DFT results

r²SCAN+rVV10 predicts that Cs3SeS2 (P-62m) has a magnetization M of 0.0 μB/atom.
r²SCAN predicts that CuCsF4 (P4/nmm) has a magnetization M of 0.3 μB/atom.
r²SCAN predicts that HgSrSiTe4 (C2) has a magnetization M of 0.0 μB/atom.
r²SCAN+rVV10 predicts that CuCs3O3 (P63/m) has a magnetization M of 0.0 μB/atom.
GGA-PBE predicts that TiLi2TeO6 (Pnn2) has a magnetization M of 0.0 μB/atom.
r²SCAN+rVV10 predicts that Pb2TeSe (R-3m) has a magnetization M of 0.0 μB/atom.
r²SCAN+U gives HfCoF6 (P312) (remark: the magnetic order is undecided) a magnetization M of 0.0 μB/atom.
r²SCAN gives AgNO3 (R3c) a magnetization M of 0.0 μB/atom.